Simulation summary

H₂O + Zn(OH)(OGa(OH)₂(H₂O))(H₂O)₂ = Ga(OH)₃(H₂O) + Zn(OH)₂(H₂O)₂ (aqueous, left to right), 1 M in pure H2O, no dissociation, no explicit solvent waters / PBE0-D3(BJ)/SMD//B3LYP-D4 (remark: checked against only a few measurements) / Gibbs free energy change for the reaction at 25 °C: 70.6 kJ mol⁻¹
gas-phase DI process e⁻ + CoF(CO) → 2e⁻ + CoF⁺ + CO / B2GP-PLYP-D3(BJ)//ωB97X-D3(BJ) (remark: not checked against measurements) / thermochemical threshold Eth(0 K): 11.01 eV
freestanding (111)-oriented ZrO₂ thin film 5 cation layers thick, cut from the ferroelectric orthorhombic Pca2_1 phase, polar along c, added OH⁻/H⁺ ion pairs at 2 per 46 Å² cell, anion on the positive face and cation on the negative / r2SCAN+rVV10 (remark: not checked against measurements) / mean nearest-neighbor cation–anion distance in cation layer 1 from the polarization's positive face: 2.129 Å / mean nearest-neighbor cation–anion distance in cation layer 2 from the polarization's positive face: 2.155 Å / mean nearest-neighbor cation–anion distance in cation layer 3 from the polarization's positive face: 2.157 Å / mean nearest-neighbor cation–anion distance in cation layer 4 from the polarization's positive face: 2.154 Å / mean nearest-neighbor cation–anion distance in cation layer 5 from the polarization's positive face: 2.129 Å
gaseous WHCl3⁺, doublet, cation of: trichlorohydridotungsten / ωB97X-D3(BJ) / Hirshfeld charge on W: 0.69 e / Hirshfeld charge on H: 0.00 e / lowest Hirshfeld (stockholder) charge at any one chlorine centre: 0.07 e / highest net charge on an individual chlorine atom from Hirshfeld population analysis: 0.12 e / W Hirshfeld spin population: 0.78 / H Hirshfeld spin population: 0.01
oxygen vacancy in amorphous indium–gallium–zinc oxide (In:Ga:Zn atomic ratio 2:1:1), sample #2, 171 atoms / HSE (remark: a learned potential made the glass; not checked against measurements; the RPA puts such levels lower in energy; corrected for the glass's own relaxation) / EC − ε(+2/0) with each charge state at its lowest-energy site: -0.35 eV
W(NtBu)2(NMe2)2 adsorbed on Si(110), with one H on each top Si atom, molecular adsorption, coverage 0.60 nm⁻² / HSE06-D3//r2SCAN+rVV10 (remark: not checked against measurements) / adsorption energy (negative if bound): -0.80 eV
Lu3NiGa5 (P-62m), r2SCAN structure / HSE / ballistic conductance per unit area across the (0001) plane: 0.262 ×10¹⁵ S/m² / ballistic conductance per unit area across the (101̄0) plane: 0.245 ×10¹⁵ S/m² / ballistic conductance per unit area across the (112̄0) plane: 0.240 ×10¹⁵ S/m² / ballistic conductance per unit area across the (101̄1) plane: 0.273 ×10¹⁵ S/m²
2H-WSe₂ (P63/mmc) substitutionally doped with vanadium to 5.0×10²⁰ cm⁻³ (3.12% of the tungsten sites), non-SOC calculation, bulk layered phase, ordered array of charge-neutral dopants, undoped lattice constants from r2SCAN+rVV10 / TASK on r2SCAN+rVV10 geometries (remark: not checked against measurements) / centroid of the V d resonance in the conduction band with respect to the VBM: 1.87 eV / energy above the valence band edge of the bottom of the conduction-band V d level: 1.63 eV / maximum energy of the V d band within the conduction band (VBM = 0): 2.03 eV / occupancy of the V d level in the conduction band: 0.0 % / V contribution to the V d-derived level in the conduction band: 31 %